[rev-vdW-DF2] IrH(PF3)4* → Ir(PF3)4* + H* on Ir(111) precovered with 5.6 CO/nm², supercell area of 1.61 nm² (remark: this method missed its lab check on clean surfaces' barriers; an adsorbed state may be short-lived; the barrier may be too high, as the path starts above the reactants' lowest state): forward activation barrier from the adsorbed reactant = 1.19 eV
[r2SCAN+rVV10//rev-vdW-DF2] AlH3(N(CH3)3)(a) → AlH3(a) + N(CH3)3(a) over Ru (0001) at a Cl precoverage of 5.9 per nm², supercell area of 1.02 nm² (remark: the same calculation in rev-vdW-DF2 missed its lab check on clean surfaces' barriers; the barrier may be too high, as the path starts above the reactants' lowest state): forward activation barrier from the adsorbed reactant = 1.89 eV, ETS − E(gas-phase reactant) = -2.08 eV, ΔEa,app (covered − clean), with gas-phase reference states = 1.09 eV
[RPBE//rev-vdW-DF2] scission of surface-bound Al(CH3)Cl into surface-bound AlCl and CH3 on Rh(100) (remark: the saddle is mainly another motion than the bond's breaking): forward activation barrier from the adsorbed reactant = 0.34 eV